Calculated properties

Formula	Symmetry	Case	Theory	Remark	Result
ordered Mg$_{0.5}$Zn$_{0.5}$La (110)	P4/mmm	film thickness 10.7 Å	hybrid DFT (HSE06)	-	near-Fermi-level density of states (DOS, window half-width ≈ 0.2 eV) 0.602 states/eV per atom
Zr3S	I-4	-	DFT (r2SCAN)	-	unit-cell parameter a 10.88 Å; unit cell dimension c 5.266 Å; ρ$_{calc}$ 6.513 g cm⁻³; average nearest-neighbor distance ⟨d$_{NN}$⟩ 2.684 Å; min. internuclear distance 2.667 Å
Sr$_{2}$Bi$_{3}$	Pnna	neutral bismuth vacancy (VBi) (10-fold site), 40-atom simulation cell	DFT (r2SCAN)	-	mean outward NN displacement Δr around the defect -0.058 Å; maximum host-atom displacement 0.447 Å
AgZn$_{4}$ (001)	C2/m	film thickness 16.5 Å	HSE12s	-	workfunction 4.04 eV
SrMg$_{6}$La$_{5}$ (100)	Immm	film thickness 8.3 Å	PET-MAD-S 1.6 (machine-learned potential)	-	surface formation energy 0.75 J/m²
ordered Ba$_{0.8}$Ca$_{0.2}$Te	-	(11$\bar{2}$0) slab, ≈10-Å-thick layer, film plane {110} in the underlying cubic frame	DFT (LDA)	-	electron affinity (EA) 2.16 eV
La$_{2}$Zr$_{3}$Zn$_{2}$ (11$\bar{2}$0)	R3m	film thickness 10.2 Å	r2SCAN+SOC	-	workfunction 3.17 eV
CdZn$_{7}$S$_{7}$Se	P3m1	neutral sulfur vacancy (VS) (site 4 of 7), 48-atom supercell, elemental reference states	DFT (r2SCAN)	-	defect formation energy 4.27 eV
Ag$_{12}$InSn$_{3}$	P4/mmm	neutral tin vacancy (VSn) (site 1 of 2), 32-atom simulation cell	TM	doubtful	near-Fermi-level density of states (DOS, window half-width ≈ 0.4 eV) 0.332 states/eV per atom
GaB$_{4}$As$_{5}$ (100)	Imm2	film thickness 5.2 Å	HISS	-	calculated energy gap 0.60 eV
KCuO$_{2}$	-	(100) slab, about 9 Å thick, with rubidium in place of the outermost potassium	DFT (r2SCAN)	-	calculated energy gap 0.78 eV
GeSb$_{2}$SeTe$_{3}$	Pm	free-standing 2D crystal, 2 layers thick	r2SCAN+rVV10	-	cleavage energy E$_{cl}$ 0.36 J/m²
Zr$_{4}$MoIn$_{3}$	P4/mmm	neutral indium vacancy (VIn) (12-fold site), 32-atom supercell, elemental reference states	hybrid DFT (HSE06)	doubtful: it includes the strain energy of another functional's geometry	defect formation energy 1.94 eV
BaCu$_{2}$Te$_{2}$	Pnma	-	hybrid DFT (HSE06)	-	calculated energy gap 1.36 eV
2H-WTe$_{2}$	P6$_{3}$/mmc	manganese-on-tungsten substitution (MnW), 1/8 substitution	DFT (LDA)	-	M$_{tot}$ per cell 1 Bohr magnetons; largest local spin magnetic moment μ$_{spin}$ 2.033 Bohr magnetons
NiRe2O8	P-3m1	sheet, 1 layer	rVV10	-	reciprocal of the direction-averaged inverse hole effective mass 2.501 mₑ; largest local spin magnetic moment μ$_{spin}$ 1.626 Bohr magnetons
Ba2Ag3HgGa6	P-6m2	-	PET-MAD-S 1.6 (machine-learned potential)	-	transverse sound velocity v$_{t}$ of the polycrystalline aggregate 1.675 km s⁻¹; elastic Debye temperature θ$_{D}$ 198.9 K
Sc4Ir2Pt	R-3m	neutral Ir vacancy, 28-atom cell	DFT (r2SCAN)	-	mean outward NN displacement Δr around the defect 0.054 Å; maximum host-atom displacement 0.225 Å
InSe$_{3}$	P1	-	HISS	-	calculated energy gap 1.90 eV
PtCuZn3Sn2	P63/mmc	neutral Sn vacancy, 42-atom cell, from the pure elements	hybrid DFT (HSE06)	doubtful: it includes the strain energy of another functional's geometry	defect formation energy 1.13 eV
Ta$_{16}$Cu$_{2}$Au$_{2}$Al$_{3}$Ga	I422	-	PET-MAD-S 1.6 (machine-learned potential)	-	atomic volume 17.0 Å^3/atom
Cd$_{3}$Zn$_{2}$Se$_{2}$Te$_{3}$	Imm2	-	r2SCAN+rVV10	-	E$_{form}$ -0.59 eV/atom
Ru4Ir5	I4/mmm	-	r2SCAN+SOC	-	E$_{form}$ -0.03 eV/atom
Sc$_{4}$HfN$_{5}$ (010)	Immm	film thickness 4.5 Å	GAM	-	near-Fermi-level density of states (DOS, window half-width ≈ 0.2 eV) 0.357 states/eV per atom
Nb$_{2}$V$_{2}$C$_{3}$	R3m	-	DFT (PBEsol)	-	near-Fermi-level density of states (DOS, window half-width ≈ 0.4 eV) 0.584 states/eV per atom
HfCo$_{6}$Zn$_{5}$ (010)	Cmmm	film thickness 12.2 Å	hybrid DFT (HSE06)	-	calculated energy gap 0.00 eV
Li$_{2}$H$_{8}$AsPC$_{2}$O$_{6}$	P2$_{1}$	-	HSE06+D3	-	calculated energy gap 6.82 eV
In$_{2}$Te$_{2}$S$_{3}$	C2/m	-	rev-vdW-DF2	doubtful: the gap is so narrow that the bands may be inverted	reciprocal of the direction-averaged inverse hole effective mass 0.225 mₑ
HfNb$_{3}$In$_{2}$	P1	-	DFT (r2SCAN)	-	K$_{0}$ 137 GPa
Ca5Pb3	P63/mcm	-	DFT (r2SCAN)	-	near-Fermi-level density of states (DOS, window half-width ≈ 0.4 eV) 0.596 states/eV per atom
AsP$_{3}$	R3m	selenium-on-arsenic substitution (SeAs), 1/16 substitution	optPBE-vdW	doubtful: it includes the strain energy of another functional's geometry	substitution energy 0.81 eV
Ca$_{2}$Ti$_{3}$O$_{8}$ (110)	C2/m	film thickness 5.2 Å	hybrid DFT (HSE06)	-	surface formation energy 0.89 J/m²